rhombohedral B2AsSb (11-20) in R3m, #160, 5.3 Å slab by PBE+D4 => work function 5.08 eV
zinc-blende GaBi in F-43m, (110) surface, 13.4 Å film by GGA-PBEsol => work function 4.12 eV